Within SevenNet-l3i5 (machine-learned potential), Si substituting for Cr in Cr2AlC MAX phase (P63/mmc) (1 in 16) is found to have a substitution energy of 1.37 eV. Al at the As position in Sn₂AsTe (#160) (on 1 of 7 sublattice sites) was studied in r2SCAN, where its unit-cell edge length a equals 4.149 angstrom, its c-axis lattice parameter equals 22.92 angstrom, its mean dopant-site bond length (CN = 6) equals 2.916 angstrom and its relative variation of the volume per atom equals -2.016 %. Within PBEsol, BiSb₃W₂O₁₂ (#8) is found to have a mass density of 7.655 g/cc, an avg. NN distance rNN of 1.966 angstrom, a unit-cell edge length a of 16.27 angstrom, a b-axis length of 3.728 angstrom, a c-axis lattice parameter of 8.322 angstrom and a ∠(a, c) of the conventional cell of 103.0 °. Within r2SCAN, Sn at the As position in AlGa₇P₆As₂ (#35) (on 1 of 4 sublattice sites) is found to have a unit-cell edge length a of 7.785 angstrom, a b-axis length of 7.793 angstrom, a c-axis lattice parameter of 11.19 angstrom, a mean dopant-site bond length (CN = 4) of 2.569 angstrom and a relative variation of the volume per atom of 1.562 %. V₂DyK₃O₈ (#164) was studied in HSE06 (remark: not the ground state; doubtful), where its calculated maximum gap around the Fermi energy equals 4.552 eV. A thin (11-20)-oriented layer of Cu₂SrBaSi₂ (approximately 8 Å thick, with La on the outermost Ba sites) was studied in HSEsol+SOC (remark: doubtful: this k-mesh is coarse for a metal), where its vacuum work function equals 3.62 eV. Within HSE06, a neutral Pt vacancy (next to 12 Pt) in MoPt3 (P4/mmm) (36-atom cell, Mo-rich) (remark: doubtful: it includes the strain energy of another functional's geometry) is found to have a formation enthalpy of 1.44 eV. Within PBEsol, the (10-10) face of cesium graphite (CsC₈) (#191) (17.2 Å thick film) is found to have an electronic density of states near the Fermi level (within about 0.2 eV) of 0.465 states/eV per atom. Within PBEsol, Br at the O position (6-fold site) in Cu₂SrO₃ (#65) (on 1 of 18 sublattice sites) is found to have an electronic density of states near the Fermi level (within about 0.4 eV) of 0.321 states/eV per atom. D024 Pt₃Ti (#194) was studied in optB86b-vdW, where its calculated bandgap equals 0.00 eV. Within r2SCAN+rVV10, the Pd₂GeSi(100) surface (#4) (4.9 Å thick film) is found to have a vacuum work function of 4.58 eV. The (11-20) surface of HfAuIn (P-6m2) (4.7 Å film) was studied in PBEsol, where its vacuum work function equals 4.51 eV. Within PBEsol, the (11-20) surface of Mg2Zn3STe4 (R3m) (6.4 Å film) is found to have a surface energy per unit area of 0.38 J/m2. Within r2SCAN+rVV10, the ZnHgTe₂(100) surface (#31) (8.9 Å thick film) is found to have a surface energy per unit area of 0.32 J/m2. A neutral vacant Mo site in MoRb₂Br₅I (#107) (supercell of 36 atoms) was studied in HSE06, where its electronic density of states near the Fermi level (within about 0.4 eV) equals 0.033 states/eV per atom, its spin polarization around the Fermi energy equals 42.13 %, its total magnetization of the cell equals 6 μB and its maximum local spin moment equals 1.641 μB. Within r2SCAN, a neutral vacant Rh site in In₂ZnNiRh₄ (#123) (supercell of 32 atoms) is found to have a mean outward displacement of first-shell atoms from the defect site of -0.078 angstrom and a largest displacement of a host atom of 0.166 angstrom.